Simulation summary

compound; system; functional; remark; reaction energy from the separated reactants to the separated products [eV]
TiN(111), with a full layer of O in the places of the next N, and H on one O in three, carrying the product of O-H* + MoCp2H2 → O-MoH(C5H5)2* + H2; reaction MoH(C5H5)2* + H2 → MoH2(C5H5)* + CpH, 0.93 nm² cell; RPBE//r2SCAN+rVV10; "not checked against measurements; the precursor's own reaction is doubtful; the reference surface relaxed to a lower form"; -0.85